In the lab, undoped LiF (Fm-3m) shows a band gap of 14.2 eV (single crystal, direct).
Task: estimate the DFT-PBE result for neutral H_i in tetragonal lithium fluoride (I4/mmm) (+0.5% biaxial strain in the (001) plane, 32-atom supercell).
Answer: calculated maximum gap around the Fermi energy 3.523 eV and calculated HOMO-LUMO gap 2.399 eV